Computed values

Task: estimate the transition-state theory on ωB97M(2)//PBE0-D3(BJ) with Lindemann falloff result for the gas-phase reaction AlH2Cl → AlCl + H2 (remark: the same calculation in ωB97M-V missed its lab check on main-group rates; the program warned about an electronic state).
Answer: log10 of the rate constant in s⁻¹ (300 °C, in 100 Pa of N2) -18.6